DFT results

## ZnInGaO4 (R3m, #160), substitutional Cd impurity at the Ga site (CdGa)
hybrid DFT (HSE06) results
remark: the carriers may be the host's own; a charge may not be stable; the host's gap may be too narrow; not checked against measurements
(+/0) CTL above the VBM: 0.32 eV
donor ionization energy (+/0): 2.74 eV

## tetragonal PbTiO3 (P4mm, #99), substitutional Rh impurity at the Ti site (RhTi)
r2SCAN with HSE06 band edges results
remark: less sure for a partly filled d or f shell; the host's gap is unsure
(+/0) CTL above the VBM: 0.61 eV
donor ionization energy (+/0): 2.45 eV
acceptor ionization energy (0/-): 0.93 eV
(0/-) CTL below the CBM: 2.13 eV

## cobalt interstitial in amorphous Na2Si2O5, mean over cells' lowest sites
HSE06 on r2SCAN geometries results
remark: not checked against measurements; a learned potential made the glass
(2+/+) CTL above the VBM: 3.46 eV
(+/-) CTL above the VBM: 4.45 eV

## isolated Rh atom dissolved in compacted a-SiO2, mean over cells' lowest sites
DFT (r2SCAN) results
remark: not checked against measurements; the glass is a bond-switching model
(2+/+) CTL above the VBM: 1.11 eV
(+/0) CTL above the VBM: 3.51 eV
acceptor ionization energy (0/-): 4.58 eV

## In3AlAs4 (P-43m), Pt on Al's site, an ordered alloy
DD-RSH-CAM results
remark: spin-orbit coupling matters here, and is left out; less sure for a partly filled d or f shell; a lower state may be missing
(+/0) CTL above the VBM: 0.37 eV
donor ionization energy (+/0): 0.78 eV
acceptor ionization energy (0/-): 0.88 eV
(0/-) CTL below the CBM: 0.28 eV

## 4H-SiC (P63mc), Zn on Si's site, on the hexagonal site of Si, net spin 3 μB at charge +1 and 2 μB at charge 0
DD-r2SCAN results
remark: the spin is unsure
(+/0) CTL above the VBM: 0.36 eV
donor ionization energy (+/0): 3.15 eV

## sinoite (Si2N2O), substitutional Cr impurity at the Si site (CrSi), net spin 3 μB at charge -1 and 4 μB at charge -2
hybrid DFT (HSE06) results
(-/2-) CTL above the VBM: 5.07 eV
(-/2-) CTL below the CBM: 1.53 eV

## HfZrO4 (Pc, #7), substitutional Au impurity at the Hf site (AuHf), net spin 0 μB at charge +1 and 1 μB at charge 0
hybrid DFT (HSE06) results
(+/0) CTL above the VBM: 1.34 eV
donor ionization energy (+/0): 4.28 eV

## clausthalite (PbSe), substitutional C impurity at the Pb site (CPb)
hybrid DFT (HSE06) results
remark: a lower state may be missing; spin-orbit coupling matters here, and is left out; this method missed its lab check
(2+/+) CTL above the VBM: 0.58 eV
(2+/+) CTL below the CBM: 0.14 eV

## Pb2ZrTiO6 (R3m, #160), substitutional Co impurity at the Ti site (CoTi)
hybrid DFT (HSE06) results
remark: less sure for a partly filled d or f shell; the host's gap is unsure; this method missed its lab check
(3+/-) CTL above the VBM: 0.31 eV
(3+/-) CTL below the CBM: 3.61 eV
(-/2-) CTL above the VBM: 1.38 eV
(-/2-) CTL below the CBM: 2.54 eV

## monoclinic ZrO2 (P21/c), Au on Zr's site, net spin 1 μB at charge -2 and 0 μB at charge -3, in a metastable form at charge -2
DFT (r2SCAN) results
remark: it has rearranged away from the named sites; this method missed its lab check
(2-/3-) CTL above the VBM: 2.18 eV
(2-/3-) CTL below the CBM: 1.97 eV

## B-Nb2O5, substitutional K impurity at the Nb site (KNb)
DD-RSH-CAM results
(4+/-) CTL above the VBM: 2.14 eV
(4+/-) CTL below the CBM: 2.68 eV
(-/2-) CTL above the VBM: 2.60 eV
(-/2-) CTL below the CBM: 2.22 eV
(2-/4-) CTL above the VBM: 2.76 eV
(2-/4-) CTL below the CBM: 2.06 eV